Simulation summary

Within DFT-PBEsol, Zr substituting for Ti in Li2TiSiO5 (P4/nmm) (1 in 4) is found to have a substitution energy of -0.4 eV.
Hg2Zn2Se2TeS (R3m) was studied in DFT (LDA), where its volume equals 25 Å³/atom.
ordered Sn0.4Si0.1Ge0.5 (R3m) was studied in PET-MAD-S 1.6 (machine-learned potential), where its elastic constant C44 equals 24.30 GPa, its Poisson's ratio (Hill average) equals 0.289 and its Vickers hardness (empirical estimate) equals 3.879 GPa.
The (10-10) surface plane of TaMoN2 (P-3m1) (7.4 Å film) was studied in DFT-PBEsol, where its surface energy equals 2.4 J/m2.
A neutral Mo vacancy in MoP (P3m1) (36-atom cell, P-rich) was studied in SevenNet-l3i5 (machine-learned potential), where its formation energy equals -0.3 eV.
The (0001) surface plane of CaMg2Bi2 (P-3m1) (7.6 Å film) was studied in PW91 (remark: doubtful: it includes the strain energy of another functional's geometry), where its surface energy equals 0.5 J/m2.
Within DFT-PBEsol, Mg14AgSb (P-6m2) is found to have a density of states within about 0.4 eV of the Fermi level of 0.413 states/eV per atom.
The (110) surface of CsRb (Pm-3m) (20.3 Å film) was studied in MS2 (remark: doubtful: it includes the strain energy of another functional's geometry), where its surface energy equals 0.1 J/m2.
The (010) surface of Na2PbO2 (P212121) (6.8 Å film) was studied in DFT (r2SCAN) (remark: doubtful: it includes the strain energy of another functional's geometry), where its surface energy equals 1.0 J/m2.
The (010) surface plane of CsGeBr2Cl (Cm) (12.0 Å film) was studied in HSE06@PBE, where its calculated band gap equals 3.5 eV.
SrCaMoWO8 (I-4) was studied in DFT (r2SCAN) (remark: doubtful: it includes the strain energy of another functional's geometry), where its formation energy equals -2.8 eV/atom.
SnSi3Ge4 (P3m1) was studied in DFT-PBEsol, where its density of states within about 0.4 eV of the Fermi level equals 0.100 states/eV per atom.
Within DFT-PBE, the (100) surface of LaAl4 (I4/mmm) (8.7 Å film) is found to have a mean distance to the nearest neighbour of 2.778 Å, a distance between the film's outermost nuclei of 6.880 Å and a shortest distance between two atoms of 2.582 Å.
The (11-20) surface of Sn2AsI (R-3m) (6.4 Å film) was studied in DFT-PBE, where its calculated band gap equals 0.0 eV.
Within DFT-PBEsol, a thin film exposing the (11-20) face of Ga2NAs (about 7 Å thick (on the ordered crystal's own axes), with Sb for the outermost As) is found to have an ionization potential of 4.7 eV.
A V_{Se}⁰ center (site 2 of 6) in Mg3CdZn2Se6 (P3m1) (36-atom cell, from the pure elements) was studied in optB88-vdW (remark: doubtful: it includes the strain energy of another functional's geometry), where its formation energy equals 3.6 eV.